Simulation summary

Task: estimate the r2SCAN result for In2ZnMgBa [I-4m2].
Answer: unscreened plasma energy of free electrons 4.75 eV, least unscreened plasma energy over polarisations 4.58 eV, lowest plasmon 10.53 eV, plasmonic quality −ε1/ε2 at 633 nm 0.01, sunlight absorbed by an opaque piece 42 % and daylight through a 10 nm film 23 %